Simulation summary

amorphous SiO2 dried to 1.4 free OH per nm², with strained Si atoms exposed, (tert-butyl)phosphine adsorbed, 1.45 nm² supercell by transition-state theory on ωB97M-V//r2SCAN+rVV10 (remark: not checked against measurements; one patch of a glass that a learned potential made; the slab has a lower form) -> activation energy for molecular desorption from the Arrhenius equation at 250 °C 1.07 eV, base-10 logarithm of the rate constant for desorption of the intact molecule in s⁻¹ at 150 °C 4.7, base-10 logarithm of the rate constant for desorption of the intact molecule in s⁻¹ at 250 °C 7.2, base-10 logarithm of the rate constant for desorption of the intact molecule in s⁻¹ at 350 °C 8.8, base-10 logarithm of the rate constant for desorption of the intact molecule in s⁻¹ at 450 °C 9.9